Compound; Symmetry; Theory; Volume-specific absorption cross-section σ_abs/V of a small sphere in H₂O (400–700 nm) [μm²/μm³]; Volume-specific absorption cross-section σ_abs/V of a small sphere in H₂O (700–1350 nm) [μm²/μm³]
ScPd7Sb2; I4/mmm; r2SCAN; 14; 4.6
CrNiRh2; I4/mmm; r2SCAN; 11; 2.6
In2AsSe; R-3m; r2SCAN; 7.8; 14
Sc3Co2Pt; P4/mmm; r2SCAN; 14; 7.9